{"compound": "In₂O₃ (Ia-3) doped on In sites at an atomic ratio Pb/(Pb + In) = 6.25% (1.9×10²¹ cm⁻³)", "system": "periodic supercell, dopant charge state q = 0, site next to 6 O, undoped r2SCAN cell parameters, site point group 2, SOC not included", "method": "LAK on r2SCAN geometries", "remark": "not checked against measurements; another form is close in energy, and other methods may prefer it; its carriers are neither clearly free nor bound", "energy shift of the top of the valence band on doping, with the cores of the host atoms lined up [eV]": -0.039, "fraction of spectral weight preserved at the valence band edge [%]": 99, "percentage contribution of lead to the valence band maximum (VBM) [%]": 0.4, "VBM exchange splitting ΔE_ex (minority − majority) [eV]": 0.033}
{"compound": "HfS₂ (P-3m1) with 2.08% N substitution for S (6.2×10²⁰ cm⁻³)", "system": "layered bulk, neutral dopants in a periodic supercell, undoped r2SCAN+rVV10 lattice parameters, without SOC", "method": "LAK on r2SCAN+rVV10 geometries", "remark": "not checked against measurements", "energy shift of the top of the valence band on doping, with the cores of the host atoms lined up [eV]": 0.010, "fraction of spectral weight preserved at the valence band edge [%]": 96, "percentage contribution of nitrogen to the valence band maximum (VBM) [%]": 0.3, "energy shift of the bottom of the conduction band on doping, with the cores of the host atoms lined up [eV]": 0.098, "band-unfolding weight of the CBM state [%]": 95, "N-projected weight of the conduction-band edge [%]": 0.3}